At the DFT-HSE06 level, Zn substituting for Ca in Ca2Ta2O7 (space group Fd-3m) (1 in 8) (remark: doubtful: it includes the strain energy of another functional's geometry) shows a ΔE_sub of 3.76 eV.
According to rev-vdW-DF2, Ta substituting for In (Ta_In) in wurtzite indium monoarsenide (dopant: Ta, 12.5%) (remark: doubtful: the moment doesn't fit the electron count, so bands are partly filled on this k-mesh) has a total spin moment per cell of 1.43 μ_B and a maximum local spin moment of 0.728 μ_B.
At the DFT-PBEsol level, the hexagonal Hf5In(10-10) surface (space group P-62m) (film thickness 9.4 Å) shows a workfunction of 3.38 eV.
At the DFT-PBEsol level, tetragonal CaMgGa2 (space group P4/mmm) shows an average DOS within approximately ±0.4 eV of the Fermi level of 0.336 states/eV per atom.
At the DFT-PBEsol level, the rhombohedral CaAg4ZnGa2(10-10) surface (space group R-3m) (film thickness 3.9 Å) shows a γ_surf of 0.95 J/m².
According to SCAN0, ZnCdHg6Te8 (space group Pm) (remark: doubtful: it includes the strain energy of another functional's geometry) has an enthalpy of mixing ΔH_mix from the Pmn21 end members CdHg3Te4 and ZnHg3Te4 of 2.079 meV per atom.
According to GAM, a neutral Sn-site vacancy (V_Sn) in monoclinic Au5Sn2Sb2 (space group C2/m) (relative to the pure elements, supercell of 27 atoms) (remark: doubtful: it includes the strain energy of another functional's geometry) has a ΔEf of 0.17 eV.
At the PET-OMAD-S (machine-learned potential) level, Ba2TeH2 (space group I4/mmm) shows a single-crystal elastic constant C44 of 16.37 GPa, a Poisson's ratio from the Hill-averaged bulk and shear moduli of 0.220, a polycrystalline P-wave velocity of 3.431 km/s, a polycrystalline shear wave velocity of 2.056 km/s and an elastic Debye temperature θD of 229.5 K.
At the DFT-r2SCAN level, a neutral Cu-on-Pd antisite defect (Cu_Pd) (site 3 of 5) in tetragonal TaPd14Cu (space group P4/mmm) (relative to the pure elements, supercell of 32 atoms) shows a ΔEf of 0.03 eV.
According to HISS, Mo substituting for Ta (Mo_Ta) in cubic tantalum(II) oxide (space group Pm-3m) (substitution level 1/12) has an average DOS within approximately ±0.4 eV of the Fermi level of 0.144 states/eV per atom, a spin polarization around the Fermi energy of -2.12 %, a total spin moment per cell of 0.943 μ_B and a maximum local spin moment of 0.835 μ_B.
At the TM level, Re substituting for Cu (Re_Cu) in orthorhombic MgCu2SiS4 (space group Pmn21) (substitution level 1/8) shows a total spin moment per cell of 2 μ_B.
At the WC level, the hexagonal MgPd3Au3(10-10) surface (space group P63/m) (film thickness 12.8 Å) shows a workfunction of 4.69 eV.
According to DFT-r2SCAN, the tetragonal TaVSi(100) surface (space group P4/nmm) (film thickness 5.3 Å) has a workfunction of 4.47 eV.
According to DFT-PBEsol, orthorhombic ZrTi3Si2 (space group Fmm2) has a calculated band gap of 0.00 eV.
According to DFT-r2SCAN, the (100) surface of VSiSb (space group P4/nmm) (5.3 Å film) has a γ_surf of 1.54 J/m².
According to HSE06@PBE, hexagonal dilithium sulfide (space group P63/mmc) has a calculated band gap of 4.08 eV.
At the rVV10 level, a neutral O vacancy in FeOBr (space group P2/c) (24-atom cell, from the pure elements) shows a ΔEf of 2.84 eV.
At the PBEsol+DMFT level, cubic V3Se (space group Pm-3n) shows a maximum dynamically screened moment of a d shell in the paramagnetic state of 0.114 μ_B, a largest instantaneous d-shell magnetic moment of 1.862 μ_B and a quasiparticle mass enhancement 1/Z of 1.243.
According to DFT-r2SCAN, Zr2Fe8SiGe3 (space group Amm2) (remark: doubtful) has a heat of formation of -0.28 eV per atom.
According to SevenNet-l3i5 (machine-learned potential), hexagonal VPd3 (space group P63/mmc) (remark: without LO-TO splitting) has a highest-frequency Γ mode without LO–TO splitting of 228 cm^-1.
At the PET-OMat-S (machine-learned potential) level, trigonal MgCrF6 (space group P312) shows a lowest Γ-point phonon frequency excluding acoustic modes (imaginary reported as negative) of 140.5 cm^-1.
According to DFT (LDA), vanadium substituting for Mo (next to 6 Ge and 4 Si) in monoclinic WMo2Ge3Si3 (space group Cm) (substitution level 1/6) has an average DOS within approximately ±0.4 eV of the Fermi level of 0.241 states/eV per atom.
At the DFT-r2SCAN level, the monoclinic Ag2Cu3F8(110) surface (space group C2/m) (film thickness 5.1 Å) shows an IP of 6.47 eV.
At the DFT (LDA) level, Ge substituting for Ta (Ge_Ta) in rhombohedral Li7TaO6 (space group R3) (substitution level 1/4) shows a total spin moment per cell of 1 μ_B and a maximum local spin moment of 0.160 μ_B.
According to DFT-PBEsol, Sb substituting for Ir (Sb_Ir) in hexagonal IrAl3 (space group P63/mmc) (dopant: Sb, 5.56%) has an average DOS within approximately ±0.4 eV of the Fermi level of 0.254 states/eV per atom.
At the r²SCAN+rVV10 level, hexagonal NiSn (space group P63/mmc) shows a calculated band gap of 0.00 eV.
At the BEEF-vdW level, the trigonal SrLaPt2As2(11-20) surface (space group P-3m1) (film thickness 8.6 Å) shows a workfunction of 4.15 eV.
According to mBJ, neutral interstitial Pb (Pb_i) in rhombohedral Ca2ZrPbO6 (space group R3) (40-atom host supercell) has a calculated widest gap in the density of states around EF of 1.666 eV and a calculated HOMO-LUMO gap of 1.666 eV.
According to DFT-PBEsol, a neutral Al-on-Sr antisite defect (Al_Sr) (16-fold site) in monoclinic Sr3Pd7Al2 (space group C2/m) (36-atom host supercell) has an average DOS within approximately ±0.4 eV of the Fermi level of 0.393 states/eV per atom.
At the DFT-HSE06 level, the tetragonal SrCo2Ga2(100) surface (space group I4/mmm) (film thickness 8.3 Å) (remark: doubtful: it includes the strain energy of another functional's geometry) shows a γ_surf of 0.12 J/m².
According to r²SCAN+D3(BJ)-ATM, Bi substituting for As in Ga3PAsSb (space group P-4m2) (1 in 4) has a ΔE_sub of 1.20 eV.
According to DFT-HSE06, neutral N in an interstitial position (N_i) in monoclinic Au4Ag7Sb (space group C2/m) (36-atom host supercell) has an average DOS within approximately ±0.4 eV of the Fermi level of 0.217 states/eV per atom.